Task: estimate the MS-PBEl result for LaOs2Al2B [P4/mmm].
Answer: ΔH_f -0.50 eV atom⁻¹

Q: What does MACE-MPA-0 (machine-learned potential) give for K2HfNbO6 [Fm-3m]?
A: The ΔH_f is -2.65 eV atom⁻¹.

Task: estimate the HSE06 hybrid DFT result for CaYPd4Mg2 [P-6m2] (remark: doubtful: it includes the strain energy of another functional's geometry).
Answer: ΔH_f -0.86 eV atom⁻¹

Task: estimate the r2SCAN meta-GGA result for NbMoSi4C6 [Pmm2].
Answer: ΔH_f -0.05 eV atom⁻¹

Task: estimate the PET-OMat-S (machine-learned potential) result for V4N3 [I4/mmm].
Answer: ΔH_f -1.04 eV atom⁻¹

Task: estimate the SCAN+rVV10 result for K2PtP2 [Cmcm].
Answer: ΔH_f -0.65 eV atom⁻¹

Q: What does HSE06 hybrid DFT give for ordered Hf0.5Zr0.5VSn [Cmcm]?
A: The ΔH_f is -0.33 eV atom⁻¹.

Q: What does GAM give for CdO [P63/m]?
A: The ΔH_f is -0.88 eV atom⁻¹.
Experimentally, CdO (cubic, Fm-3m) has a formation enthalpy of -258.4 kJ/mol (298 K).

Task: estimate the DFT-LDA result for ordered In0.75Ga0.25As0.25Sb0.75 [R3m].
Answer: ΔH_f -0.12 eV atom⁻¹

Task: estimate the PET-MAD-S 1.6 (machine-learned potential) result for ordered Cd0.875Hg0.125S [P3m1].
Answer: ΔH_f -0.76 eV atom⁻¹

Task: estimate the optB88-vdW result for Hf2TaNi [P4/mmm] (remark: doubtful: it includes the strain energy of another functional's geometry).
Answer: ΔH_f -0.20 eV atom⁻¹

Task: estimate the MACE-MPA-0 (machine-learned potential) result for Mg3Sc2Rh [P4/mmm].
Answer: ΔH_f -0.36 eV atom⁻¹

Q: What does DFT (PBEsol) give for Nb2Ru2CN3 [P2/m]?
A: The ΔH_f is -0.32 eV atom⁻¹.

Task: estimate the DFT (PBEsol) result for LiGdPtGe2 [I-4m2].
Answer: ΔH_f -0.85 eV atom⁻¹

Task: estimate the DFT-LDA result for ordered Cs0.25Rb0.75CaAs0.5Sb0.5 [I4mm].
Answer: ΔH_f -0.89 eV atom⁻¹

Task: estimate the r2SCAN meta-GGA result for HfLuB4 [Pmmm].
Answer: ΔH_f -0.92 eV atom⁻¹

Q: What does PET-OMat-S+D3(BJ) (machine-learned potential) give for ordered Ga0.5Al0.5As [C2/m]?
A: The ΔH_f is -0.16 eV atom⁻¹.

Q: What does DFT-LDA give for Li2CN2 [R-3m] (remark: doubtful: it includes the strain energy of another functional's geometry)?
A: The ΔH_f is -0.83 eV atom⁻¹.

Q: What does SOGGA give for MgLiAgTiSe4 [I-4]?
A: The ΔH_f is -0.82 eV atom⁻¹.

Q: What does OFR2 give for TiVSi2 [Immm] (remark: doubtful: it includes the strain energy of another functional's geometry)?
A: The ΔH_f is -0.40 eV atom⁻¹.

Task: estimate the r2SCAN meta-GGA result for Al6PAs4Sb [P3m1].
Answer: ΔH_f -0.55 eV atom⁻¹

Q: What does r2SCAN meta-GGA give for Sc2InAlN4 [R3m]?
A: The ΔH_f is -1.35 eV atom⁻¹.

Task: estimate the vdW-DF2 result for SrYGa4 [F-43m].
Answer: ΔH_f -0.32 eV atom⁻¹

Task: estimate the SevenNet-0 (machine-learned potential) result for ordered LaNi4Si0.5Ge0.5 [Immm].
Answer: ΔH_f -0.52 eV atom⁻¹

Q: What does r2SCAN+SOC give for Ir4RhAl5 [P4/m]?
A: The ΔH_f is -1.04 eV atom⁻¹.

Task: estimate the SCAN+rVV10 result for Sr2RuGaO6 [Fm-3m] (remark: not the ground state).
Answer: ΔH_f -2.39 eV atom⁻¹

Task: estimate the DFT-LDA result for ordered Ge0.25Sn0.75O2 [Pmmm] (remark: doubtful: it includes the strain energy of another functional's geometry).
Answer: ΔH_f -1.84 eV atom⁻¹

Q: What does HSE06 hybrid DFT give for Pt3Ni2Au [P4/mmm] (remark: doubtful)?
A: The ΔH_f is -0.24 eV atom⁻¹.

Task: estimate the RPA@r2SCAN result for V2IrRh5 [I4/mmm].
Answer: ΔH_f -0.47 eV atom⁻¹

Task: estimate the rVV10 result for ordered LaSe0.25S0.75At [Cm].
Answer: ΔH_f -1.95 eV atom⁻¹

Q: What does PET-OMat-S (machine-learned potential) give for Sc2In2Ga3N7 [R3m]?
A: The ΔH_f is -0.46 eV atom⁻¹.

Task: estimate the r2SCAN meta-GGA result for IrPt3Si8 [Pm-3m].
Answer: ΔH_f -0.50 eV atom⁻¹